Computed values

When the (211) surface of La3Te4 (I-43d) is calculated with r²SCAN, the surface energy is 0.49 J/m².
We ran r²SCAN on Mg14CdSn (P-6m2) and found that its share of the equilibrium shape on {0001} is 25.9 %.